* MgCd3Zn2Te6 in Cm, no. 8: HSE06 Te-site bond length averaged over the 4 nearest neighbours 2.777 Å